Within r²SCAN ΔSCF, a Ni atom occupying an Y lattice site in bixbyite Y2O3 (charge +1, on the Y site with 6 O at 2.28 Å, atom: O with 1 Ni at 1.99 Å and 3 Y at 2.33 to 2.36 Å, 2.0 Å from the defect) (remark: such values missed their lab check) is found to have an O 1s core-level shift relative to the perfect crystal of 0.19 eV, an initial-state term of ΔE_B(O 1s) (defective minus perfect crystal) of 0.84 eV and a final-state contribution to the O 1s core-level shift relative to the perfect crystal of -0.65 eV.

Within PBEsol on HSE06 geometries, a pair made of a Nb atom occupying a Hf lattice site and a vacancy on the O sublattice in monoclinic HfO2 (charge 0, spin 1/2, on the O site with 4 Hf at a mean 2.20 Å, about C1 symmetry, nucleus: Hf with 7 O at 2.04 to 2.26 Å, 3.32 Å from the atom with the most spin) (remark: hardly checked against measurements for such a metal; the isotropic part lacks core polarization) is found to have a ¹⁷⁷Hf Fermi contact hyperfine interaction of 6.23 MHz and a ¹⁷⁷Hf dipolar HFC A_dip (A∥ = A_iso + 2A_dip) of 0.27 MHz.

Within harmonic transition-state theory on r²SCAN+rVV10//rev-vdW-DF2, the reaction HCHO* → HCO* + H* on Mo(110) precovered with 1.7 C6H6 per nm² (1.75 nm² cell) (remark: the same calculation in rev-vdW-DF2 missed its lab check on clean surfaces' barriers) is found to have a log10 of the rate constant of the forward reaction in s⁻¹ at 200 °C of 9.9, a log10 of the rate constant of the forward reaction in s⁻¹ at 300 °C of 10.5, a log10 of the rate constant of the forward reaction in s⁻¹ at 400 °C of 10.9 and a log10(k_rev/s⁻¹) at 300 °C, per site at unit coverages of 4.9.

Within r²SCAN, a Zn atom (bonded to 4 O; 2.58 Å from the defect) at interstitial H (charge +1; as a hydroxyl; nearest metals Zn at 2.4 Å, Zn at 2.4 Å, Zn at 2.5 Å, Zn at 2.6 Å and Zn at 2.7 Å) in amorphous InZnO_x (In/Zn = 1/5) (remark: such values missed their lab check; a learned potential made the glass; includes a lasting rearrangement of the glass) is found to have a QCC C_Q for Zn-67 of 19.1 MHz and an asymmetry η_Q of the quadrupole coupling tensor of 0.18.